{"formula": "HNMe2 adsorbed on amorphous SiO2 with 2.1 OSiMe3 and 2.1 OH per nm²", "case": "coverage 0.69 per nm², intact", "xc": "r²SCAN+rVV10", "remark": "distant slab atoms move, so it may depend on the cell's size; one small patch, and a learned potential made the glass; the surface is metastable, as it has a lower form", "surface deformation energy [eV]": 0.39, "adsorbate contribution to the deformation energy [eV]": 0.01, "interaction energy (E_int) of the distorted fragments, adsorbate and surface [eV]": -1.30, "nonlocal vdW term of the adsorption energy [eV]": -0.30}
{"formula": "low-density a-InGaZnO4 model with ρ = 4.75 g·cm⁻³", "case": "Ga atom (bonded to 4 O; 2.41 Å from the defect) at interstitial H (charge -1; as a hydroxyl; nearest metals Ga at 2.4 Å, Zn at 2.5 Å, In at 2.5 Å, Zn at 3.0 Å and In at 3.0 Å)", "xc": "DFT-r2SCAN", "remark": "not checked against measurements; a learned potential made the glass; it may ionize in a larger cell; metals trap two of the electrons, and in HSE06 such forms are almost never as stable as charge +1; without the cell's charged background, about 0.2 eV higher per unit of positive charge; with the core hole its sign may differ", "initial-state ΔBE(Ga 1s) vs. the Ga mean in the defect-free film [eV]": 0.32, "ΔEB(Ga 1s, initial state) with respect to the same site in the defect-free cell [eV]": 0.04}
{"formula": "Si(110), with one H on each top Si atom", "case": "etch step (*Si)SiF3 + H2O(g) → *SiH + SiF3(OH)(g) (H2O breaking the last Si-Si back bond; once the site has reacted with 2 HF), 1.25 nm² cell", "xc": "RPBE//r²SCAN+rVV10", "remark": "r2SCAN+rVV10 missed its lab check on barriers; may include the relief of strain in an etched pit", "energy barrier for the back reaction from the adsorbed product complex [eV]": 3.99}
{"formula": "Ru(0001), with a quarter layer of O in hcp hollows (2×2)", "case": "surface O atom (bonded to 3 Ru, and to Mo of the adsorbate; level with the adsorbate-free surface's top heavy atom) beside intact adsorbed MoOCl4, coverage 0.99 per nm²", "xc": "r²SCAN+rVV10", "remark": "at best metastable, as a reacted form is lower", "min. O-Ru bond distance [Å]": 2.01, "length of the longest oxygen–ruthenium bond [Å]": 2.04, "length of the O-Mo bond to the adsorbed species [Å]": 2.06}